compound	symmetry	case	method	remark	result
isolated neutral K–Mn diatomic system	-	most stable electronic state found within the spin-unrestricted approach	scalar-relativistic Hartree-Fock	unlike r2SCAN's	net number of unpaired spins (0.9 Å apart) 2; net number of unpaired spins (1.2 Å apart) 4; net number of unpaired spins (1.3 Å apart) 4; net number of unpaired spins (1.4 Å apart) 4; net number of unpaired spins (1.5 Å apart) 4; net number of unpaired spins (1.8 Å apart) 6
α-quartz SiO2	P3221	C on Si's site next to Ge on Si's site, charge 0, atom: Ge with 4 O at 1.74 to 1.77 Å, part of the defect	r2SCAN ΔSCF	such values missed their lab check	core-level Ge 2p binding-energy shift (relative to Ge on Si's site at charge 0) 0.15 eV; initial-state part of the Ge 2p shift (relative to Ge on Si's site at charge 0) 0.21 eV; final-state (screening) part of the Ge 2p shift (relative to Ge on Si's site at charge 0) -0.06 eV
the gas-phase reaction Ru(tfac)2 → Ru(tfac) + tfac	-	tfac: trifluoroacetylacetonato	a collision-limit estimate on PBE0-D3(BJ)	not checked against measurements; a ground state's spin is unsure	log10 of an upper bound on the high-pressure rate constant in s⁻¹ (200 °C) -27.6; log10 of an upper bound on the high-pressure rate constant in s⁻¹ (300 °C) -19.0; log10 of an upper bound on the high-pressure rate constant in s⁻¹ (400 °C) -13.0
bare W(110)	-	reaction [C2H5O]* + MoCl5 → Cl* + [C2H5O]MoCl4 at a full inhibitor layer of ethanol (bound by EtOH → C2H5O* + ½ H2; 6.7 per nm²), 1.48 nm² cell	rev-vdW-DF2//r2SCAN+rVV10	not checked against measurements; other bonds change too	reaction energy (from the separated reactants to the adsorbed products) -1.63 eV